At the r2SCAN+rVV10 level, an isolated slab with 6 metal-atom layers built from bulk ferroelectric Pca21 HfO<sub>2</sub> in the (001) orientation (polar axis c, with 1 × (O²⁻ added on the positive face and O²⁻ taken off on the negative face) per 26 Å² cell, faces named by its polarization as cut) (remark: not checked against measurements; the film left that phase as it relaxed, and what it became depends on the search; the k-mesh can miss a band edge) shows an ionisation energy E<sub>I</sub> on the P+ side of 7.43 eV, an IP on the negative side of the polarization of 7.43 eV, an electron affinity E<sub>vac</sub> − E<sub>C</sub> on the side with positive bound polarization charge of 3.20 eV, a depth of the conduction band minimum below the vacuum level of the negative polar face of 3.20 eV and a calculated energy gap (counting any surface states) of 4.22 eV.

At the HSE06 on r2SCAN+rVV10 geometries level, a free-standing (100) film of 6 cation layers cut from non-polar orthorhombic (Pbcn) Hf0.5Zr0.5O2 (indexed on a 4.9 × 5.7 × 5.2 Å cell, Hf and Zr in alternate planes, at +1.5% biaxial strain, bare) (remark: not checked against measurements; the k-mesh can miss a band edge) shows an ionisation energy I (mean of top and bottom faces) of 8.43 eV, a mean of the top- and bottom-surface EAs of 2.70 eV and a calculated energy gap (counting any surface states) of 5.73 eV.

At the one-shot HSE06 on r2SCAN+rVV10 orbitals and geometries level, a free-standing (011) film of 8 cation layers cut from polar orthorhombic (Pca21) ZrO2 (polar axis c, with 3 NH3 taken up on each face per 38 Å² cell) (remark: this method missed its lab check; it may have no barrier to the lower form; some molecules are loosely bound and turn easily; sensitive to the arrangement of H; only metastable; the k-mesh can miss a band edge) shows an ionisation potential from the bulk valence band maximum at the positively polarised face of 5.63 eV and an IE from the bulk valence band edge (P⁻ face) of 6.46 eV.